Formula  Space group  Theory  Result
RbO2H2F  P-421m  r²SCAN  mean Rb Bader volume 26.3 Å³; mean O Bader volume 16.1 Å³; mean H Bader volume 1.4 Å³; mean F Bader volume 17.1 Å³
Sc6Ni2Rh  #71  r²SCAN  mean Sc Bader volume 13.9 Å³; mean Ni Bader volume 23.4 Å³; mean Rh Bader volume 35.5 Å³